DFT results

Within HSE, the Li interstitial in Al<sub>2</sub>MgO<sub>4</sub> glass (site-to-site average) (remark: this method failed its lab check; a learned potential made the glass) is found to have a (+1/0) defect level above the top of the valence band of 5.06 eV and a (+1/0) defect level below the bottom of the conduction band of 0.12 eV.
Within r2SCAN+rVV10, Si–Al–Ba–O–N glass (34.3 at.% Si, 4.2 at.% Al, 3.3 at.% Ba, 18 at.% O and 40.1 at.% N) (remark: a learned potential made the glass) is found to have a k<sub>min</sub>(300 K) in the Cahill-Pohl model of 1.4 W/m·K, a Cahill-Pohl minimum thermal conductivity at high temperature of 1.8 W/m·K, a longitudinal acoustic (LA) sound velocity v<sub>LA</sub> of 8.03 km/s and a transverse sound speed c<sub>T</sub> of 4.63 km/s.
Within r2SCAN+rVV10, In<sub>2</sub>Ga<sub>2</sub>ZnO<sub>7</sub> glass (remark: a learned potential made the glass) is found to have a density ρ of 6.03 g/cm³.
Within r2SCAN+rVV10, amorphous Nb36W36Ta28 oxide (remark: a learned potential made the glass; the cells have voids) is found to have a harmonic vibrational heat capacity per unit mass at 500 K of 0.415 J/g·K and a harmonic vibrational heat capacity per unit mass at 600 K of 0.431 J/g·K.
amorphous Si66Al14Ti12B8 oxide was studied in r2SCAN+rVV10 (remark: a learned potential made the glass), where its average Born dynamical charge of aluminum equals 2.78 e, its average Born dynamical charge of boron equals 2.28 e, its average Born dynamical charge of oxygen equals -1.71 e, its average Born dynamical charge of silicon equals 3.35 e and its average Born dynamical charge of titanium equals 3.71 e.
Within r2SCAN+rVV10, Si–Al–O–N glass (33.8 at.% Si, 6.4 at.% Al, 24.5 at.% O and 35.2 at.% N) (remark: a learned potential made the glass) is found to have a k<sub>min</sub>(300 K) in the Cahill-Pohl model of 1.5 W/m·K, a Cahill-Pohl minimum thermal conductivity at high temperature of 2.1 W/m·K, a longitudinal acoustic (LA) sound velocity v<sub>LA</sub> of 9.09 km/s and a transverse sound speed c<sub>T</sub> of 5.18 km/s.
Ga<sub>17.5</sub>Zn<sub>10.8</sub>Si<sub>6.4</sub>Sn<sub>5.2</sub>O<sub>60.2</sub> glass was studied in r2SCAN+rVV10 (remark: a learned potential made the glass), where its density ρ equals 4.927 g/cm³, its tensile modulus equals 98.821 GPa, its average coordination number of the cations equals 4.584, its mean bond distance equals 1.910 Å and its energy of formation ΔE<sub>f</sub> equals -2.039 eV atom⁻¹.
Within r²SCAN, Al<sub>16.2</sub>Si<sub>13</sub>Mg<sub>10.3</sub>O<sub>60.6</sub> glass (remark: a learned potential made the glass) is found to have a per-atom formation energy of -3.002 eV atom⁻¹.
Within r2SCAN+rVV10, amorphous Si50B45P5 oxide (remark: a learned potential made the glass; the cells have voids) is found to have a harmonic vibrational heat capacity per unit mass at 500 K of 1.06 J/g·K and a harmonic vibrational heat capacity per unit mass at 600 K of 1.14 J/g·K.
Within r2SCAN+rVV10, amorphous Ta72Si28 oxide (remark: a learned potential made the glass; this method failed its lab check; its conductivities tend to be low) is found to have a k<sub>AF</sub> (T = 300 K) of 0.603 W/m·K and a thermal diffusivity at 300 K of 0.304 mm²/s.
Within r²SCAN, amorphous Si89Y11 oxide (remark: a learned potential made the glass) is found to have a low-frequency dielectric constant of 5.143.
The F interstitial in Si<sub>2</sub>N<sub>2</sub>O glass (mean across sites, Fermi energy at the valence band edge, with molecular F<sub>2</sub> as the reference state) was studied in r²SCAN (remark: the same calculation in HSE06 failed its lab check in oxides; a learned potential made the glass), where its E<sub>form</sub> for charge state 0 equals -2.39 eV and its E<sub>form</sub> for charge state -1 equals -1.96 eV.
Within r2SCAN+rVV10, Al<sub>32.6</sub>Si<sub>6.2</sub>O<sub>61.2</sub> glass (remark: a learned potential made the glass) is found to have a harmonic vibrational heat capacity per unit mass at 500 K of 1.01 J/g·K and a harmonic vibrational heat capacity per unit mass at 600 K of 1.06 J/g·K.
GeSbTe glass (atomic ratio Ge:Sb:Te = 34:31:35) was studied in r2SCAN+rVV10 (remark: a learned potential made the glass; its conductivities tend to be high), where its k<sub>min</sub>(300 K) in the Cahill-Pohl model equals 0.30 W/m·K, its Cahill-Pohl minimum thermal conductivity at high temperature equals 0.31 W/m·K, its longitudinal acoustic (LA) sound velocity v<sub>LA</sub> equals 2.61 km/s and its transverse sound speed c<sub>T</sub> equals 1.46 km/s.
amorphous Ba40Al35Hf25 oxide was studied in r²SCAN (remark: a learned potential made the glass), where its low-frequency dielectric constant equals 12.840.
Within r²SCAN, interstitial C in amorphous La2Si2O7 (mean over sites, Fermi level at the valence band's top, against graphite) (remark: the same calculation in HSE06 failed its lab check; a learned potential made the glass) is found to have an E<sub>form</sub> for charge state +4 of -4.11 eV, an E<sub>form</sub> for charge state +3 of -1.59 eV, an E<sub>form</sub> for charge state +2 of -1.06 eV, an E<sub>form</sub> for charge state +1 of 1.76 eV, an E<sub>form</sub> for charge state 0 of 4.40 eV and an E<sub>form</sub> for charge state -1 of 7.09 eV.